Calculated properties

Calculations on LuScO3 (Pnma) with r2SCAN yield an average Bader charge of Lu of 2.19 e, an average Bader charge of Sc of 2.08 e and an average Bader charge of O of -1.42 e. With r2SCAN, we obtain for MnNa3H8 (I-42m) a volume per atom of 8.8 Å³ per atom. With r2SCAN, we obtain for ZnAg2F5 (Cc) an average electron effective mass of 9.50 m_e. Calculations on KAgMnBr5 (C2/c) with r2SCAN+U+rVV10 yield a net magnetization of 0.00 μ_B/atom. With r2SCAN, we obtain for ZrCu2S3 (C2/m) a bulk modulus of 57 GPa. With r2SCAN+rVV10, we obtain for K6GeBr8 (R-3) a per-atom electron population of the occupied K(3p) states of 6.0, a K 3p-band center vs. VBM (occupied states) of -12.40 eV, a per-atom electron population of the occupied Ge(4s) states of 2.0, a Ge 4s-band center vs. VBM (occupied states) of -5.81 eV, a per-atom electron population of the occupied Ge(4p) states of 1.6 and a per-atom electron population of the occupied Br(4p) states of 5.7. With HSE06, we obtain for PuFr2Br6 (P-3m1) a calculated Eg^dir of 2.17 eV. With r2SCAN, we obtain for Rh3SmSi2 (P6/mmm) an optical absorption per unit volume of a small spherical particle in water between 400 and 700 nm of 21 μm²/μm³ and an optical absorption per unit volume of a small spherical particle in water between 700 and 1350 nm of 3.7 μm²/μm³.